With DFT-PBE, we obtain for tetragonal strontium gallium tantalate (Sr2GaTaO6) (I4/m) (-3% [001] uniaxial strain) an energy relative to the unstrained cell of 7.458 meV/atom and a uniaxial stress, positive in tension of -6.614 GPa.
With DFT-PBE, we obtain for TiNbCo4 (Pmma) (+1.6% biaxial strain in the (010) plane) a density of states within about 0.4 eV of the Fermi level of 1.490 states/eV per atom, a spin polarisation near the Fermi level of -10.78 % and a largest spin moment on one atom of 0.426 μB.
With DFT (LDA), we obtain for FeB-type titanium monosilicide (-3.6% [100] uniaxial strain) a density of states within about 0.2 eV of the Fermi level of 0.295 states/eV per atom, an energy relative to the unstrained cell of 11.42 meV/atom and a uniaxial stress, positive in tension of -6.929 GPa.
Calculations on Ni3Sn2Bi2 (C2/m) (-1% biaxial strain in the (010) plane) with PET-OMat-S (machine-learned potential) yield a volume of 20 Å³ per atom.
Calculations on 1T-titanium diselenide ((0001) biaxial strain, ε = -0.5%) with vdW-DF-cx yield a lowest optical phonon at the zone centre (negative if imaginary) of 139.2 cm⁻¹.
Calculations on a two-dimensional (2D) nanosheet of MoNbO4 (strained +3.6% along both in-plane axes) with DFT (LDA) yield a calculated band gap of 0.0 eV.
Calculations on cubic PtMg2Li (Fm-3m) with PET-OMAD-S (machine-learned potential) yield a longitudinal speed of sound in a polycrystal of 4.269 km/s, a transverse speed of sound in a polycrystal of 2.313 km/s and an elastic Debye temperature of 304.4 K.
With WC, we obtain for monoclinic SnSi2O6 (C2) an electron effective mass of 0.58 electron masses.